Task: estimate the r2SCAN result for CaTi2Te5 (C2/m).
Answer: mean atomic volume 29.5 A^3/atom